monoclinic Nb2TiN3 in Cm was studied in AM05, where its density of states within about 0.2 eV of the Fermi level equals 0.532 states/eV per atom.
Within SG4, HfZr3C4 in I4/mmm is found to have a density of states within about 0.2 eV of the Fermi level of 0.144 states/eV per atom.
Within HSE06 hybrid DFT, rhombohedral AlZn3 in R-3m (remark: doubtful) is found to have a density of states within about 0.2 eV of the Fermi level of 0.260 states/eV per atom and a mean Fermi velocity of 11.58 10⁵ m/s.
Within AM05, Ta4Cr3 in P6/mmm is found to have a density of states within about 0.2 eV of the Fermi level of 0.776 states/eV per atom.
Within DFT-LDA, Ti5Ga in Cmmm (+3% uniaxial strain along [001], other dimensions held) is found to have a density of states within about 0.2 eV of the Fermi level of 1.384 states/eV per atom.
tetragonal Al5Ir4Ta in P4/mmm was studied in r2SCAN+rVV10, where its density of states within about 0.2 eV of the Fermi level equals 0.203 states/eV per atom.
Within DFT-LDA, hexagonal SnCuSc in P63mc is found to have a density of states within about 0.2 eV of the Fermi level of 0.203 states/eV per atom.
When unstrained Pt3V (phase not stated) is measured, the ordered moment is 1 μB (for V, 1.7 K, atomically ordered). Within r2SCAN+D3(BJ), TiAl3-type Pt3V (-0.75% uniaxial strain along [110]) is found to have a density of states within about 0.2 eV of the Fermi level of 0.738 states/eV per atom, a mean Fermi velocity of 4.108 10⁵ m/s, a spin polarisation near the Fermi level of 39.93 %, a largest spin moment on one atom of 1.254 μB, an energy relative to the unstrained cell of 0.983 meV/atom and a uniaxial stress, positive in tension of -3.057 GPa.